Computed values

formula & space group & functional & electron effective mass m$_n$* (density of states) [m0] & effective density of states in the conduction band at 300 K [cm⁻³] & separation between the lowest conduction band and the next one of the same spin [eV] & effective mass (holes) [m0] & m$_h$* (DOS) [m0] & effective density of states in the valence band at 300 K [cm⁻³] \\
\hline
Ag$_3$(CO$_3$)$_2$ & P$\bar{1}$ & r²SCAN+rVV10 & 14 & 1.3e+21 & 1.37 & 0.75 & 4.0 & 2e+20 \\